Computed values

At the PBEsol+SOC level, Ni₃Cu₂ (R3̄m, No. 166) (at p = 8 GPa) shows a density of states within about 0.2 eV of the Fermi level of 1.141 states/eV per atom, a largest spin moment on one atom of 0.472 μB and a largest orbital moment on one atom, in size of 0.036 μB. At the DFT-HSE06 level, SrPt₃P (P4mm, No. 99) shows a density of states within about 0.2 eV of the Fermi level of 0.499 states/eV per atom, a shear modulus (Hill average) of 22.46 GPa, a Young's modulus (Hill average) of 63.81 GPa, an elastic constant C11 of 176.5 GPa, an elastic constant C12 of 76.95 GPa and an elastic constant C13 of 134.8 GPa. At the DFT-PBEsol level, NbPd₂ (Immm, No. 71) shows a density of states within about 0.2 eV of the Fermi level of 0.609 states/eV per atom and a mean Fermi velocity of 5.575 10⁵ m/s. According to LDA (VWN), TiRh3 (Pm-3m) has a density of states within about 0.2 eV of the Fermi level of 0.934 states/eV per atom and a mean Fermi velocity of 4.031 10⁵ m/s.